Zr(NEtMe)4 adsorbed on α-cristobalite SiO2(101) with 4.9 single silanols per nm², 0.61 intact molecules per nm² by r²SCAN+rVV10 (remark: at best metastable, as a reacted form is lower in r2SCAN+rVV10) => deformation energy of the surface 0.43 eV, deformation energy of the adsorbate 0.28 eV, interaction energy of the deformed adsorbate and surface -1.84 eV, nonlocal dispersion term of the adsorption energy -0.66 eV